VASP (PBEsol, Makov-Payne) predicts that Al15Ga33N48:Ge at a strain of +1% has a depth of the (+/−) charge transition level of -0.917 eV and an optical ionisation energy of 0.531 eV.
HSE (32% exact exchange) with Kumagai-Oba charge correction gives Al17Ga31N48:C at a strain of −0.5% a depth of the (+/−) charge transition level of 0.343 eV, a U value of the defect of 0.476 eV and an optical ionisation energy of 1.63 eV.